First-principles data

Compound & Symmetry & Case & Functional & Remark & ΔE_sub [eV] \\
\hline
Hf2ZrTaS8 & Cm & Se replacing S (site 6 of 8), 1-in-16 replacement & PET-OMat-S (machine-learned potential) & doubtful: it includes the strain energy of another functional's geometry & 0.35 \\
1T-PtSe2 & P-3m1 & Sb substituting for Pt, 1 in 9 & rVV10 & - & 0.84 \\
AgCrTiS4 & I212121 & Te replacing S (next to 1 Ag, 2 Cr and 1 Ti), 1-in-16 replacement & DFT (PBEsol) & - & 1.08 \\
Pb3O4 & Pbam & In replacing Pb (site 1 of 2), 1-in-12 replacement & rev-vdW-DF2 & doubtful: it includes the strain energy of another functional's geometry & -0.58 \\
Ti3As & I-4 & V substituting for Ti (next to 2 As and 10 Ti), 1 in 24 & r2SCAN+D3(BJ)-ATM & doubtful: it includes the strain energy of another functional's geometry & 0.49 \\
Hg3ZnSe2Te2 & Pm & S replacing Te (next to 4 Hg), 1-in-8 replacement & r2SCAN meta-GGA & - & -0.36 \\
PtAgCuAl9 & P4mm & Pb replacing Al (site 9 of 9), 1-in-36 replacement & DFT (PBEsol) & - & 1.36 \\
TaMo3S7Se & P3m1 & Cl replacing Se, 1-in-4 replacement & rVV10 & - & 0.22 \\
C15 NbCo2 & Fd-3m & Li substituting for Nb, 1 in 8 & SevenNet-l3i5 (machine-learned potential) & - & 0.91 \\
Ba2Ti5O9 & P4/mmm & La replacing Ba, 1-in-4 replacement & DFT (PBEsol) & - & -0.86 \\
Mg3Pd2Ag3 & P-62m & Mn replacing Mg, 1-in-9 replacement & r2SCAN+rVV10 & doubtful: it includes the strain energy of another functional's geometry & 0.46 \\
phenacite-type Ge3N4 & - & Ir replacing Ge, 1-in-18 replacement & PET-OMat-S (machine-learned potential) & - & 4.31 \\
Ba3Pd7Ag2 & C2/m & In replacing Ag, 1-in-6 replacement & HSE06 hybrid DFT & - & -0.76 \\
Ba2SrTi3O9 & Cm & K replacing Ba, 1-in-4 replacement & DFT (PBEsol) & - & 4.39 \\
La5GaTe8 & I-4 & Y replacing La (site 2 of 2), 1-in-10 replacement & HSE06 hybrid DFT & doubtful: it includes the strain energy of another functional's geometry & 0.71 \\
RhPtGa4 & P4/mmm & Pb replacing Ga, 1-in-16 replacement & DFT (PBEsol) & - & 1.23 \\
Ti3FeAl3Si2 & P31m & Ni replacing Si, 1-in-6 replacement & HSE06 hybrid DFT & - & -0.15 \\
TiCo6P4 & P-6m2 & C substituting for P (6-fold site), 1 in 12 & PET-OMAD-S (machine-learned potential) & - & 2.74 \\
RhNi3Al4 & P4/mmm & Pt replacing Rh, 1-in-4 replacement & HSE06 hybrid DFT & doubtful: it includes the strain energy of another functional's geometry & 0.49 \\
Na2Li2CaBi2 & R-3m & Sn replacing Bi, 1-in-8 replacement & PET-OMAD-S (machine-learned potential) & - & 1.01 \\
Fe3Si & Fm-3m & Al replacing Fe (next to 8 Fe), 1-in-24 replacement & r2SCAN meta-GGA & - & 0.66 \\
Ba4Zr3O10 & I4/mmm & P replacing O (site 3 of 4), 1-in-20 replacement & MACE-MPA-0 (machine-learned potential) & - & 5.34 \\
BeCdZn2S4 & Cm & P replacing S (site 1 of 8), 1-in-16 replacement & TM & doubtful: it includes the strain energy of another functional's geometry & 2.21 \\
SnZnSeTe & Cm & Sb replacing Se, 1-in-9 replacement & r2SCAN+rVV10 & - & 1.64 \\